DFT results

GGA-PBEsol predicts that Ca4PbO5 [I4, tetragonal] (remark: doubtful) has a hole effective mass (harmonic mean over directions) of 0.463 m_0.
r2SCAN meta-GGA gives Sn5Ge3O8 [P4mm, tetragonal] (+1.5% biaxial strain in the (001) plane, other dimensions held) a hole effective mass (harmonic mean over directions) of 3.179 m_0.
rVV10 gives C7H3F2N [P2_1/m, monoclinic] (at 1.5 GPa) (remark: doubtful) a hole effective mass (harmonic mean over directions) of 2.580 m_0.
GAM predicts that Pb7S5SeTe [R3m, rhombohedral] (remark: doubtful) has a hole effective mass (harmonic mean over directions) of 0.176 m_0.
rVV10 gives C9H7N3 [P-1, triclinic] (remark: doubtful) a hole effective mass (harmonic mean over directions) of 4.583 m_0.
r2SCAN meta-GGA gives CuCd2GaS4 [I-42m] a hole effective mass (harmonic mean over directions) of 0.675 m_0.
AK13 predicts that ZnInAsSe [R3m, rhombohedral] has a hole effective mass (harmonic mean over directions) of 0.232 m_0 and a median energy of optical excitations of 4.956 eV.
r2SCAN meta-GGA gives CsIO3 [R3m] (-2.4% biaxial strain in the (0001) plane, other dimensions held) (remark: doubtful: two programs disagree under PBEsol) a hole effective mass (harmonic mean over directions) of 0.828 m_0.
r2SCAN meta-GGA predicts that NaCN [Cc] (at 0.5 GPa) (remark: doubtful) has a hole effective mass (harmonic mean over directions) of 3.118 m_0.
r2SCAN meta-GGA predicts that Ba4Bi2Se [I4/mmm] has a hole effective mass (harmonic mean over directions) of 0.363 m_0.
r2SCAN meta-GGA gives Be4ZnSe5 [I-4m2, tetragonal] a hole effective mass (harmonic mean over directions) of 0.411 m_0.
DFT-LDA predicts that C8H26Al2N4 [P-1, triclinic] (at 1.5 GPa) (remark: doubtful) has a hole effective mass (harmonic mean over directions) of 2.961 m_0.
r2SCAN meta-GGA gives Zn4P6N12S [I-43m, cubic] (remark: doubtful) a hole effective mass (harmonic mean over directions) of 2.016 m_0.
DFT-LDA predicts that Zn2HgS3 [P1, triclinic] has a hole effective mass (harmonic mean over directions) of 0.528 m_0.
GGA-PBEsol gives KCdCrBr6 [P312, trigonal] (remark: doubtful) a hole effective mass (harmonic mean over directions) of 3.649 m_0.
r2SCAN meta-GGA predicts that Ga2BN3 [Imm2, orthorhombic] (at 10 GPa) has a hole effective mass (harmonic mean over directions) of 0.505 m_0.
r2SCAN+rVV10 predicts that ZnCN2 [R-3m] (remark: doubtful) has a hole effective mass (harmonic mean over directions) of 0.874 m_0.
SCAN predicts that InAlSbAs [P3m1, trigonal] (remark: doubtful: the gap is so narrow that the bands may be inverted) has a hole effective mass (harmonic mean over directions) of 0.088 m_0.
r2SCAN meta-GGA gives UCdO4 [R-3m, rhombohedral] a hole effective mass (harmonic mean over directions) of 1.461 m_0.
DFT-LDA gives K7NaO4 [Imm2] (remark: doubtful) a hole effective mass (harmonic mean over directions) of 4.499 m_0.
r2SCAN meta-GGA predicts that Mg2YAsO6 [R3, rhombohedral] (remark: doubtful: two programs disagree under PBEsol) has a hole effective mass (harmonic mean over directions) of 4.214 m_0.
GGA-PBEsol predicts that Mg5ZnS2Te4 [P3m1, trigonal] has a hole effective mass (harmonic mean over directions) of 0.459 m_0, a shear modulus (VRH average) of 14.30 GPa, a Hill-averaged Young's modulus of 38.63 GPa, a C11 of 67.27 GPa and a C12 of 32.09 GPa.
mBJ predicts that K5AgO2Po [P4/mmm, tetragonal] (remark: doubtful) has a hole effective mass (harmonic mean over directions) of 2.801 m_0.
mTASK gives C6H14Fe2N4O4Te2 [P-1, triclinic] a hole effective mass (harmonic mean over directions) of 2.515 m_0.
GGA-PBEsol gives NaIn2Br3 [C2/c, monoclinic] (C2 order with 56% unlike pairs) (remark: doubtful: it relaxed to a cell whose proportions differ from the given one's by over 8%) a hole effective mass (harmonic mean over directions) of 0.466 m_0, a shear modulus (VRH average) of 6.30 GPa, a Hill-averaged Young's modulus of 16.81 GPa, an ω_max(Γ) of the simulation cell of 132.5 cm⁻¹, an energy relative to the Immm ordering of 2.287 meV atom⁻¹ and a ν_VRH of 0.335.
GGA-PBEsol gives hafnium germanate [Pmmn, orthorhombic] (on the lattice of HfTiO4) (remark: doubtful) a hole effective mass (harmonic mean over directions) of 2.277 m_0.
r2SCAN meta-GGA gives magnesium gallium oxide [Pnma, orthorhombic] (+1.12% shear strain between [100] and [010]) (remark: doubtful) a hole effective mass (harmonic mean over directions) of 2.629 m_0.
r2SCAN meta-GGA gives Li6PO5Br [F-43m] (+1.5% biaxial strain in the (001) plane, other dimensions held) (remark: doubtful) a hole effective mass (harmonic mean over directions) of 2.830 m_0.
r2SCAN meta-GGA gives Al4GaP5 [I-4, tetragonal] a hole effective mass (harmonic mean over directions) of 0.338 m_0, a shear modulus (VRH average) of 53.19 GPa, a Hill-averaged Young's modulus of 133.6 GPa, a C11 of 151.6 GPa and a C12 of 55.64 GPa.
SG4 predicts that Pb2Cd2SnSe5 [P-1, triclinic] has a hole effective mass (harmonic mean over directions) of 0.359 m_0.
DFT-LDA gives C14H8Se2 [P2_1/c, monoclinic] (+1% biaxial strain in the (100) plane) a hole effective mass (harmonic mean over directions) of 3.361 m_0.
N12 predicts that Zn3Se2Te [P31m, trigonal] has a hole effective mass (harmonic mean over directions) of 0.262 m_0.